DFT results

* In-Ga-Zn oxide (amorphous, 2:1:1 metal atomic ratio), O atom (bonded to 3 In and 1 Ga; 2.66 Å from the defect) at interstitial H (charge -1; as a hydroxyl; nearest metals Ga at 2.4 Å, In at 2.7 Å, In at 2.9 Å, Zn at 2.9 Å and In at 3.1 Å): LAK on r²SCAN geometries (remark: such values missed their lab check; a learned potential made the glass; the structure isn't a minimum in HSE06; it may ionize in a larger cell; metals trap two of the electrons, and in HSE06 such forms are almost never as stable as charge +1; includes a lasting rearrangement of the glass) ¹⁷O C_Q -2.59 MHz
* amorphous Ga-Zn oxide (Ga:Zn = 5:1), O atom (of a hydroxyl; neighbours Ga at 1.86 Å (which has 4 O), Zn at 2.15 Å (4 O); H at 0.972 Å; 0.97 Å from the defect) at interstitial H (charge -1; as a hydroxyl; nearest metals Ga at 2.3 Å, Zn at 2.8 Å, Ga at 3.0 Å, Ga at 3.1 Å and Ga at 3.1 Å): r²SCAN ΔSCF (remark: a learned potential made the glass; metals trap two of the electrons, and in HSE06 such forms are almost never as stable as charge +1; without the cell's charged background, about 0.2 eV higher per unit of positive charge) O 1s core-level shift (CLS) from the mean O binding energy in the pristine film 0.65 eV
* carbon in No. 227, point defect $\mathrm{Cl_{C}}$, defect density 1e20 cm-3, -1 charge state, 2 unpaired spins, electron-phonon scattering not included: r²SCAN + T-matrix and Boltzmann transport (remark: this method missed its lab check on dopants that give free carriers; leaves out scattering by the defect's spin or reorientation) average rate of phonon scattering by defects at 4 THz from bond-stiffness changes alone 0.47 ns⁻¹, average rate of phonon scattering by defects at 6 THz from bond-stiffness changes alone 2.7 ns⁻¹, average rate of phonon scattering by defects at 8 THz from bond-stiffness changes alone 11 ns⁻¹, average rate of phonon scattering by defects at 12 THz from bond-stiffness changes alone 160 ns⁻¹, average rate of phonon scattering by defects at 16 THz from bond-stiffness changes alone 190 ns⁻¹, average rate of phonon scattering by defects at 24 THz from bond-stiffness changes alone 150 ns⁻¹
* non-crystalline In-Ga oxide of metal composition In:Ga = 1:5, O atom (bonded to 1 In and 2 Ga; 2.81 Å from the defect) at an O vacancy holding one H (charge +1; as H on metal; the missing O was bonded to 3 Ga; nearest metals Ga at 1.9 Å, Ga at 2.1 Å, Ga at 2.3 Å, In at 3.0 Å and Ga at 3.4 Å): HSE06 on r²SCAN geometries (remark: such values missed their lab check; a learned potential made the glass; the sign means little, as η is near 1) ¹⁷O C_Q 5.53 MHz
* otherwise H-covered (0001) surface of 4H-SiC, reaction BH2* → BH* + H* (decomposition of an adsorbed fragment; the group's H moves to a surface Si atom that is two bonds from its site) at two neighbouring top atoms (Si-BH2 and bare Si), periodic surface cell, 0.98 nm²: r²SCAN+rVV10 (remark: not checked against measurements) reaction energy 0.45 eV
* Ga$_{2}$O$_{3}$ with an amorphous structure, Ga atom (with a share of the trapped electrons; neighbours O at 1.85, 1.93, 2.04 and 2.12 Å; nearest metal Ga at 2.48 Å; 2.69 Å from the defect) at interstitial H (charge -1; as a hydroxyl; nearest metals Ga at 2.4 Å, Ga at 2.7 Å, Ga at 3.6 Å, Ga at 3.7 Å and Ga at 3.7 Å): r²SCAN (remark: a learned potential made the glass; metals trap two of the electrons, and in HSE06 such forms are almost never as stable as charge +1) change in atomic-sphere s occupancy Δn$_{s}$ (same atom, with the defect minus without) 0.05
* Zr$_{2}$Ag in No. 139, geometry optimized at the r²SCAN level: HSE06 + Boltzmann transport with a constant mean free path (remark: the same calculation in r2SCAN missed its lab check; the mean Hall coefficient's sign depends on the scattering that is assumed) 295 K Hall concentration (unsigned, from the mean Hall coefficient) 1.89 ×10²² cm⁻³, Hall mobility at 295 K normalized to a 1 nm mean free path 1.66 cm²/(V s)
* In-Ga-Zn oxide (amorphous, 3:1:1 metal atomic ratio), Zn atom (bonded to 4 O at 2.00 to 2.03 Å), quenched structure 2, no defects: r²SCAN (remark: such values missed their lab check; a learned potential made the glass; the sign means little, as η is near 1) zinc-67 quadrupolar coupling C_Q 12.2 MHz, quadrupole asymmetry parameter η 0.98